Simulation summary

We ran r2SCAN on BaLaGaHfO$_{6}$ (I$\bar{4}$, no. 82) and found that its magnetic moment per atom is 0.00 μB/atom.
We ran r2SCAN on ZrSiO (P4/nmm) and found that its magnetic moment per atom is 0.00 μB/atom.
When V3SbH (Ama2) is calculated with r2SCAN, the magnetic moment per atom is 0.00 μB/atom.
We ran PBE on Li2SrTe2 (P-3m1) and found that its magnetic moment per atom is 0.00 μB/atom.